Calculated properties

Calculations on Ia-3 Sc2O3(100) on Aea2 Si2CN4(100) with r²SCAN+rVV10 yield a work of separation of 1.59 J/m2, a minimum interfacial distance of 1.60 Å and an interfacial dipole energy of -0.73 eV.

Calculations on the tetragonal LaOBr(001)/tetragonal PbClF(001) interface with r²SCAN+rVV10 yield a work of separation of 0.47 J/m2, a minimum interfacial distance of 3.27 Å and an interfacial dipole energy of 0.03 eV.

Calculations on Pb(001)/V-ended VB<sub>2</sub>(0001) with r²SCAN+rVV10 yield a work of separation of 2.66 J/m2, a work of adhesion W<sub>ad</sub> (at most 2γ_metal) of 0.93 J/m2, a wetting angle θ of 0 deg and an interlayer distance at the interface of 2.31 Å.

With r²SCAN+rVV10, we obtain for the fcc Rh(110)/orthorhombic InPO<sub>4</sub>(112) interface (remark: this method failed a lab check: work of separation) a work of separation of 1.53 J/m2.